Calculated properties

crystal & symmetry & case & theory & remark & binding energy to the dislocation in charge state 0 (positive = attractive) [eV] \\
\hline
Si & Fd$\bar{3}$m, no. 227 & Ru_Si at the extrinsic Frank partial, Burgers vector 1/3⟨111⟩, line along ⟨110⟩, fault plane (111), core structure: 5/7 ring, with every atom fourfold, one defect per 15.4 Å of line & HSE06 on r2SCAN geometries & the same calculation in r2SCAN missed its lab check & 1.18 \\
SiC & F-43m & Ti on Si's site at the Si core of the 90° Shockley partial, Burgers vector 1/6⟨112⟩, line along ⟨110⟩, glide plane (111), core structure: glide set, with the double-period reconstruction, one defect per 12.3 Å of line & dielectric-dependent r2SCAN hybrid on r2SCAN geometries & the same calculation in r2SCAN missed its lab check in Si & 0.85 \\